DFT results

Within DFT (PBEsol), CsK2Ag2H5 [C2/m, No. 12] is found to have an average Ag-site bond length (5 nearest neighbors) of 2.116 Å.